DFT results

DFT-LDA run on (1 0 0)-oriented orthorhombic BeZn4Se3Te2 surface (space group Imm2), d_slab = 6.1 Å finished: calculated bandgap energy = 1.4 eV
DFT (PBEsol) run on tetragonal Mg12PdIn3 (space group P4/mmm), Ca on the Mg site (site 1 of 5), with 4.17% calcium finished: density of states within about 0.4 eV of the Fermi energy = 0.436 states/eV per atom
DFT (r2SCAN) run on MoSSe, Sb substituting for Se in a sheet, 1 in 12 finished: calculated maximum gap around the Fermi energy = 1.088 eV, calculated energy gap between occupied and unoccupied states = 0.252 eV
DFT (r2SCAN) run on rhombohedral GeSi15 (space group R3), P on the Si site (site 5 of 7), 1-in-30 replacement finished: lattice parameter a = 9.400 angstrom, c-axis lattice parameter = 11.52 angstrom, average distance from the impurity site to the 4 nearest atoms = 2.353 angstrom, relative change in mean atomic volume = -0.757 %
MACE-MPA-0 (machine-learned potential) run on (1 0 0)-oriented tetragonal lead diselenide surface (space group I4/mcm), d_slab = 12.8 Å finished: surface formation energy = 0.2 J/m²
hybrid DFT (HSE06) run on tetragonal V3Cu2 (space group I4/mmm) (remark: doubtful: it includes the strain energy of another functional's geometry) finished: E_f = 0.0 eV atom⁻¹
HISS run on Pt2SSe3, free-standing 2D crystal finished: calculated maximum gap around the Fermi energy = 2.312 eV, calculated energy gap between occupied and unoccupied states = 2.312 eV
vdW-DF2 run on (1 1 0)-oriented tetragonal Ba5Ca surface (space group P4/mmm), d_slab = 10.3 Å finished: density of states within about 0.2 eV of the Fermi energy = 1.578 states/eV per atom
DFT (r2SCAN) run on FeNiZn2 (space group P4/mmm), Au substituting for Ni, 1 in 8 finished: lattice parameter a = 2.623 angstrom, c-axis lattice parameter = 7.201 angstrom, average distance from the impurity site to the 12 nearest atoms = 2.622 angstrom, relative change in mean atomic volume = 2.209 %
DFT (r2SCAN) run on (1 1 0)-oriented tetragonal Hf4Pd surface (space group I4/mmm), d_slab = 4.5 Å finished: average nearest-neighbor distance = 2.756 angstrom, vertical distance between the film's topmost and bottommost nuclei = 2.132 angstrom, minimum interatomic distance = 2.657 angstrom
r2SCAN+rVV10 run on tetragonal Sr2PdNi3Sn4 (space group P-4m2), neutral vacant Sr site, 30-site supercell, all Δμ = 0 relative to the elemental phases finished: formation energy = 3.8 eV
hybrid DFT (HSE06) run on (0 1 0)-oriented monoclinic Au3InSbBi surface (space group P21/m), d_slab = 4.1 Å finished: density of states within about 0.2 eV of the Fermi energy = 0.284 states/eV per atom
DFT (PBEsol) run on (1 0 0)-oriented orthorhombic CrRu2 surface (space group Pnma), d_slab = 5.1 Å finished: work function = 4.7 eV
DFT (PBEsol) run on monoclinic SnSi2GeSe8 (space group C2) finished: ε∞ (isotropic average) = 7.587, long-wavelength index of refraction (isotropic average) = 2.754
TM run on rhombohedral La2PTe (space group R3m), neutral native Te interstitial, calculated in a cell of 28 atoms finished: density of states within about 0.4 eV of the Fermi energy = 0.433 states/eV per atom
DFT (r2SCAN) run on pilsenite (Bi4Te3) (space group R-3m), Sb substituting for Bi (6-fold site), 6.25% Sb finished: lattice parameter a = 4.460 angstrom, c-axis lattice parameter = 43.62 angstrom, average distance from the impurity site to the 6 nearest atoms = 3.138 angstrom, relative change in mean atomic volume = -0.462 %